[HSE] IrW7 (space group C2/m): density of states within about 0.2 eV of the Fermi level = 0.546 states/eV per atom
[r2SCAN+rVV10] Hf2SnSe4Te2 (space group P3m1): density of states within about 0.2 eV of the Fermi level = 0.147 states/eV per atom, shear modulus (Hill average) = 18.23 GPa, Young's modulus (Hill average) = 45.63 GPa, elastic constant C11 = 97.56 GPa, elastic constant C12 = 25.93 GPa, elastic constant C13 = 9.43 GPa
[r2SCAN+SOC] Ti2Ta3 (space group C2/m): density of states within about 0.2 eV of the Fermi level = 1.529 states/eV per atom
[LDA] Ti2ZrSe6 (space group P-3m1), -3.6% [1-100] uniaxial strain, lateral dimensions fixed: density of states within about 0.2 eV of the Fermi level = 0.297 states/eV per atom
[GGA-PBEsol] CuAu2Ni (space group Pmmm) (remark: doubtful: it relaxed to a cell whose proportions differ from the given one's by over 8%): density of states within about 0.2 eV of the Fermi level = 0.532 states/eV per atom, mean Fermi velocity = 5.331 10⁵ m/s
[r²SCAN] Hf3TiIr4 (space group Imm2), -0.5% biaxial strain in the (100) plane: density of states within about 0.2 eV of the Fermi level = 0.600 states/eV per atom, energy relative to the unstrained cell = 1.184 meV/atom, mean in-plane stress, positive in tension = -2.237 GPa
[OFR2] SnSi4C (space group Imm2), at 12 GPa: density of states within about 0.2 eV of the Fermi level = 0.216 states/eV per atom
[PBEsol+SOC] ZnTi3 (space group Pm-3n): density of states within about 0.2 eV of the Fermi level = 1.018 states/eV per atom
[GGA-PBEsol] Al4Ni2IrPt (space group Pmm2) (remark: doubtful: the k-mesh, or the interpolation on it, may be too coarse): density of states within about 0.2 eV of the Fermi level = 0.343 states/eV per atom
[M11-L] Sc3S2 (space group R-3m), shear strain of +2.25% between the [11-20] and [0001] directions (remark: doubtful: the run may have ended in a false, metastable or unconverged electronic or spin state): density of states within about 0.2 eV of the Fermi level = 0.548 states/eV per atom
[LDA (VWN)] Pb2Zr (space group Cmcm): density of states within about 0.2 eV of the Fermi level = 0.393 states/eV per atom
[GGA-PBEsol] AlRh2Ta (space group I4/mmm): density of states within about 0.2 eV of the Fermi level = 0.464 states/eV per atom, mean Fermi velocity = 3.630 10⁵ m/s, shear modulus (Hill average) = 82.25 GPa, Young's modulus (Hill average) = 221.4 GPa, elastic constant C11 = 296.9 GPa, elastic constant C12 = 213.9 GPa